Crystal; Case; Functional; Remark; Result
a Ga dangling bond (backed by three N) with added NH2 near the interface of SiO2 on the polar faces of GaN; 0.6 Å into the GaN from interface 1, the Ga face, (0001), of GaN against SiO2; hybrid DFT (HSE06); "one site in one model; shallow levels aren't counted; a lower structure may be missing; the passivant also bonds to other atoms; its depth differs with its charge"; "most stable defect charge state with the Fermi energy at the valence-band maximum of GaN 2 e; stable defect charge state at EF = EC of GaN 0.00 e"
amorphous InGaZnO4; "13 O atoms (those within 4 Å of the defect) at an O vacancy (charge +2; the missing O was bonded to 1 In and 2 Zn; nearest metals Zn at 2.0 Å, In at 2.2 Å, Zn at 2.4 Å, Ga at 2.7 Å and Ga at 2.7 Å)"; DFT (r2SCAN); "not checked against measurements; a learned potential made the glass; without the cell's charged background, about 0.2 eV higher per unit of positive charge"; average defect-induced change in the initial-state O 1s binding energy of the same atoms 0.07 eV
Ru(0001)-(2×2)-O (0.25 ML, hcp sites) after adsorption of 15.9 F/nm²; 1.01 nm² cell; r2SCAN+rVV10; a rebuilt layer, which a real surface needn't reach; "⟨q_Bader⟩ before modification, lifted surface Ru bonded to 5 added F 0.11 e; mean length of the intact back bonds to O, Ru before the modification (lifted surface Ru bonded to 5 F of the added atoms) 2.466 Å; mean length of the intact back bonds to O, Ru after the modification (lifted surface Ru bonded to 5 F of the added atoms) 2.320 Å"
sapphire (Al₂O₃); Na_Al defect, charge -1, spin 1/2, about C1 symmetry, nucleus: O with 3 Al at 1.87 to 1.96 Å and 1 Na at 2.10 Å, with the most spin; hybrid DFT (HSE06); -; "¹⁷O principal hyperfine coupling constant (smallest in magnitude) 53.7 MHz; ¹⁷O A-tensor eigenvalue of intermediate magnitude 54.2 MHz; ¹⁷O A-tensor eigenvalue of largest magnitude -259 MHz; core spin-polarisation contribution to A_iso(¹⁷O) 87.5 MHz"